the gas-phase dissociation Cu(nacnac)(OH2) → Cu(nacnac) + H2O, nacnac: N,N'-dimethyl-2,4-pentanediiminato; B2GP-PLYP-D3(BJ)//ωB97X-D3(BJ) (remark: not checked against measurements); 0 K bond dissociation energy 0.27 eV
the gas-phase dissociation PCl2(NHtBu) → PCl(NHtBu) + Cl; CCSD(T)//ωB97X-D3(BJ) (remark: not checked against measurements); 0 K bond dissociation energy 3.45 eV